We ran DFT (PBEsol) on Zr5N6 (P-3m1) (compare: mixture) and found that its GGA-PBEsol bandgap Eg is 0.00 eV.

We ran DFT (PBEsol) on Pb4Ru4O13 (F-43m) (compare: elements) and found that its GGA-PBEsol bandgap Eg is 0.00 eV. When Pb2Ru2O6.5 (alloy, pyrochlore) is measured, the band gap is 0 eV (metallic, no gap).

We ran DFT (PBEsol) on Au5 Ba1 (P6/mmm) (compare: mixture) and found that its GGA-PBEsol bandgap Eg is 0.00 eV. In experiments on it, the band gap is 0 eV (a metal, no gap).